Task: estimate the r2SCAN with HSE06 band edges result for Ti3Sb/SiGe(100) (remark: this method failed its lab check).
Answer: Schottky barrier Φ_n 0.45 eV and Schottky barrier Φ_p 0.58 eV

Task: estimate the r2SCAN+rVV10 with HSE06 band edges result for P63/mmc AuSn(10-10) on I4/mmm Sr2ZnN2(110) (remark: this method failed a lab check: a barrier's change between two metals on one substrate).
Answer: Schottky barrier Φ_n 0.38 eV and Schottky barrier Φ_p 1.24 eV